First-principles data

cubic CaTiO3 [#221] was studied in optB88-vdW (remark: doubtful: the result may have an error that comes from the set-up or the analysis), where its lowest optical phonon at the zone centre (negative if imaginary) equals -140.4 cm⁻¹. Within DFT-PBEsol, tetragonal InAl2N3 [#119] is found to have a volume of 12.0 Å³/atom. Within DFT-HSE06, rhombohedral Ir4Cu3 [#146] (at 5 GPa) is found to have a volume of 13.0 Å³/atom. hexagonal Nb4B2SnTe [#187] was studied in DFT-HSE06, where its energy of formation equals -0.57 eV/atom. Within DFT-HSE06, tetragonal Cu2ZnHfS4 [#121] is found to have a calculated smallest direct gap of 2.391 eV. Within PET-OMAD-S (machine-learned potential), cubic RhPdCuAl [#216] is found to have a longitudinal speed of sound in a polycrystal of 5.305 km/s, a transverse speed of sound in a polycrystal of 2.642 km/s and an elastic Debye temperature of 375.0 K. Within r2SCAN+D3(BJ), rhombohedral Ba2CaZn3O3S3 [#146] (-4.5% biaxial strain in the (0001) plane) is found to have a calculated band gap of 3.37 eV. RhIr [P-3m1] was studied in DFT-r2SCAN, where its resistivity times mean free path, ρλ (in the basal plane) equals 4.644 10⁻¹⁶ Ω m² and its resistivity times mean free path, ρλ (along c) equals 2.883 10⁻¹⁶ Ω m². trigonal TiSTe [#164] (-4.5% biaxial strain in the (0001) plane, other dimensions held) was studied in DFT-r2SCAN, where its density of states within about 0.2 eV of the Fermi level equals 0.466 states/eV per atom. Within PBEsol+DMFT, orthorhombic ordered Ta0.5Nb0.5C [#59] is found to have a largest lasting moment of a d shell in the paramagnet of 0.040 μB, a largest instantaneous moment of a d shell of 1.655 μB and a mass enhancement of the quasiparticles of 1.033. monoclinic Te3SeO8 [#5] was studied in r2SCAN+D3(BJ)-ATM, where its hole mass (harmonic mean over directions) equals 2.430 m_e. NaGaAs [C2/m] was studied in DFT-HSE06 (remark: without LO-TO splitting), where its top optical phonon equals 266 cm-1.